DFT results

1. vitreous GeS$_{2}$, reaction S-S + NH3 → S-NH2 + H-S of one molecule with one S-S bond, at one 2.06 Å bond picked as typical, with the attacked S bonded to 1 S and 1 Ge, and the leaving S to 1 S and 1 Ge at an angle of 94° to the bond, before the molecule comes: r2SCAN+rVV10 (remark: a learned potential made the glass) net Bader charge of the sulfur atom under attack -0.32 e, AIM charge on the departing sulfur atom -0.32 e